Simulation summary

tungsten mononitride (WN) in P6_3mc | PET-OMAD-S (machine-learned potential) | structural energy difference relative to the I4/mmm form: 51.86 meV atom⁻¹
strontium peroxide (SrO2) in Cmcm | revPBE | structural energy difference relative to the I4/mmm form: -8.73 meV atom⁻¹
dhcp palladium | GFN1-xTB (tight binding) | structural energy difference relative to the I4/mmm form: -12.66 meV atom⁻¹
vanadium pentasulfide (V2S5) in Pmmn | PET-OMat-S (machine-learned potential) | structural energy difference relative to the I4/mmm form: -198.3 meV atom⁻¹
α-quartz silica | non-SCC DFTB (tight binding) | structural energy difference relative to the I4/mmm form: -20.27 meV atom⁻¹
tantalum pentoxide (Ta2O5) in Cmmm | DFT-r2SCAN (remark: doubtful: it includes the strain energy of another functional's geometry) | structural energy difference relative to the I4/mmm form: -162.7 meV atom⁻¹
AgNaO in F-43m | DFT-r2SCAN | structural energy difference relative to the I4/mmm form: 291.9 meV atom⁻¹
Nb2S5 in Cmmm | RPBE (remark: doubtful: it includes the strain energy of another functional's geometry) | structural energy difference relative to the I4/mmm form: -22.87 meV atom⁻¹